Calculated properties

CdGeN2, slab cut parallel to the (010) plane, about 14 Å thick (on the ordered crystal's own axes) by HISS -> calculated band gap 2.87 eV
Cu5Pt3Ni6 (Cm) by r2SCAN (remark: doubtful) -> volume 12.0 Å³/atom